Task: estimate the rev-vdW-DF2 result for magnesium metagermanate (P21/m).
Answer: electron effective mass 0.37 m_e

Q: What does HSE06 hybrid DFT give for Cs2CuBrCl6 (I4/mmm)?
A: The electron effective mass is 0.63 m_e.

Task: estimate the r2SCAN meta-GGA result for Mg2BeCd3Te6 (magnesium beryllium cadmium telluride) (P3m1) (-1% (0001) biaxial strain).
Answer: electron effective mass 0.15 m_e

Task: estimate the DFT-LDA result for Al6Se5S (P3m1) (-1.5% biaxial strain in the (0001) plane).
Answer: electron effective mass 0.51 m_e